Calculated properties

HSE06 at r2SCAN's lattice run on zinc-blende GaAs in #216, V_As-C_As pair, charge 0, C1 symmetry finished: mean C–Ga distance over 3 neighbors of the defect C atom in a 64-site cell with one k-point = 2.029 Å